First-principles data

## prereaction complex for gas-phase formation of IrH(NH₂)Cl(CO)₃ from IrCl(CO)₃ and NH₃ by oxidative addition (OA), singlet
ωB97X-D3(BJ) results
N–H separation for the bond that undergoes scission in the reaction: 1.02 angstrom
N–H Mayer BO (bond cleaved in the reaction): 0.96
Ir–N distance (bond formed in the reaction): 2.37 angstrom
Ir–N Mayer BO (bond made in the reaction): 0.20
Ir–H distance (bond formed in the reaction): 2.73 angstrom
Ir–H Mayer BO (bond made in the reaction): 0.00

## gas-phase oxidative addition of NH₃ to Ru(C₆H₆) to form RuH(C₆H₆)(NH₂)
ωB97X-D3(BJ) results
second reactant's reacting N–H bond length: 1.01 angstrom
second-reactant Mayer bond order for the N–H bond that undergoes reaction: 1.00
Hirshfeld charge on N in the second reactant: -0.33 e

## gas-phase NH₃ oxidative addition at (TMM)Ru(CO)₂ forming (TMM)RuH(NH₂)(CO)₂, tmm: trimethylenemethane
ωB97X-D3(BJ) results
remark: a species has a lower, rearranged form
N–H distance in the product (broken bond): 2.27 angstrom
Mayer's bond order for the ruptured nitrogen-hydrogen bond in the reaction product: 0.08
Ru–N internuclear separation for the product's new bond: 2.11 angstrom
product Mayer bond order for the newly created Ru–N bond: 0.82
Ru–H internuclear separation for the product's new bond: 1.61 angstrom
product Mayer bond order for the newly created Ru–H bond: 0.67

## gas-phase oxidative addition Rh(EtCp)(CO) + NH3 → RhH(EtCp)(NH2)(CO)
ωB97X-D3(BJ) results
N–H distance in the product (broken bond): 2.43 angstrom
Mayer's bond order for the ruptured nitrogen-hydrogen bond in the reaction product: 0.03
Rh–N internuclear separation for the product's new bond: 2.04 angstrom
product Mayer bond order for the newly created Rh–N bond: 0.87
Rh–H internuclear separation for the product's new bond: 1.54 angstrom
product Mayer bond order for the newly created Rh–H bond: 0.85